Al3RhO6 in R3, ion: O, by: vacancy, charge: 0, directions: 1
functional: r²SCAN (on a learned potential's structures, which DFT didn't relax again where its forces were small, with any size correction from that potential's own relaxations)
E_m(V_O) for the lowest-barrier path in a neutral cell: 2.54 eV